CoPt3Ni2 in C2/m, (001) biaxial strain, ε = -0.75% by DFT (PBEsol) => net spin moment 0.69 μ_B/atom
In3Ga3P5As in P3m1, +3% [1-100]/[0001] shear strain by PBE0@PBE => calculated direct gap E_g,dir 1.383 eV
Fe2Co3PtNi6 in Pm by DFT (PBEsol) => cell parameter a 4.989 angstrom, unit-cell edge length b 3.513 angstrom, cell parameter along the c axis 7.885 angstrom, density ρ 10.55 g cm⁻³, average nearest-neighbour interatomic distance 2.443 angstrom, lattice parameter β (conventional cell) 107.9 deg
SrBiSbO6 in P312, at 15 GPa by DFT (PBEsol) => hole eff. mass (directional harmonic avg.) 2.767 m0